HSE06-D3(BJ)//r²SCAN+rVV10 gives the reaction Zr-O-H* + TiCl4 → Zr-O-TiCl3* + HCl (next cycle's ligand exchange; following O-H* + ZrCl4 → O-ZrCl3* + HCl and then O-ZrCl3* + H2O → O-ZrCl2(OH)* + HCl and then O-ZrCl2(OH)* + H2O → O-ZrCl(OH)2* + HCl and then O-ZrCl(OH)2* + H2O → O-Zr(OH)3* + HCl; the grafted Zr is bonded to one O and one OH of the surface) on OH-terminated α-cristobalite SiO₂(101) with 4.9 OH nm⁻² as single silanols (periodic cell with a 1.63 nm² cross section) a calculated E_gap (thin slab, incl. surface states, before reaction) of 7.47 eV, a position of the slab's highest filled level on the vacuum scale prior to the reaction step of -8.60 eV and a position of the initial slab's lowest empty electronic state relative to E_vac of -1.13 eV.
PBEsol on HSE06 geometries gives S on C's site next to interstitial N in 4H-SiC [P63mc] (4H polytype, charge 0, spin 1/2, on the hexagonal site of C, about C1 symmetry, nucleus: S with 1 N at 1.59 Å and 3 Si at 2.07 to 2.37 Å, part of the defect, 2.14 Å from the atom with the most spin) (remark: this charge is never the stable one) a quadrupole coupling constant (QCC) eQV_zz/h for sulfur-33 of -30.8 MHz and a Voronoi spin population of the atom of 0.022 electrons.